r²SCAN gives NiAs-type PtSb (space group P6_3/mmc, hexagonal) a line resistivity at 8 nm linewidth and 300 K (square cross-section, r2SCAN) of 32.3 uOhm cm.